Computed values

MnHg [No. 221], using the MnPd cell parameters by DFT-PBEsol → magnetization M 1.58 μB per atom
Pt₃Ni₃Al₂ [No. 47], (001) plane strained biaxially by +2.4% by DFT-PBE → longest Al–X distance (X = first-shell neighbor) 2.764 Å, strain perpendicular to the (001) plane -2.849 %
Ba2InTaO6 [P4/mmm], -0.5% biaxial strain in the (110) plane by PET-OMat-S (machine-learned potential) → strain energy Es 0.594 meV per atom, mean in-plane stress σ∥ (positive = tensile) -1.283 GPa
delafossite copper indium oxide, (0001) plane strained biaxially by -1% by DFT-PBEsol → calculated bandgap energy 0.36 eV
Lu₂CuS₄ [No. 139] by MACE-MPA-0 (machine-learned potential) → formation energy per atom -1.16 eV per atom
ordered Mg₀.₄Zn₀.₆O [No. 160], (0001) plane strained biaxially by +1.6% by DFT-PBE → calculated bandgap energy 1.18 eV [lab value: Mg0.4Zn0.6O (alloy, wurtzite, P63mc): optical gap 4.35 eV (film, 298 K, approximate, excitonic absorption edge, barrier layers, optical transmittance)]
CuGaOSe [No. 160] by WC (remark: without LO-TO splitting) → maximum zone-center phonon frequency (no LO-TO splitting) 367 cm^-1
Sc2InN3 [C2/m], -0.75% uniaxial strain along [001] by DFT-PBEsol → strain energy Es 0.717 meV per atom, longitudinal stress in uniaxial tension (+) or compression (−) -2.455 GPa